Calculated properties

| Compound | Symmetry | Method | ion-clamped dielectric constant (E_g increased to the HSE06 value) | Static relative permittivity ε_r with the bandgap opened to match HSE06 |
|---|---|---|---|---|
| K2AuP | No. 63 | PBEsol, with the gap widened to HSE06's | 6.1 | 13.0 |